Simulation summary

crystal; space group; functional; remark; result
BaYAgSeS2; Cmcm; r2SCAN+rVV10; elastically unstable; volumetric mass density 5.24 g/cm^3
As1 P2 Se6 Tl1; P2₁, #4; r2SCAN+rVV10; -; "avg. Bader charge (Tl) 0.59 e; avg. Bader charge (As) 0.62 e; avg. Bader charge (P) 0.41 e; avg. Bader charge (Se) -0.34 e"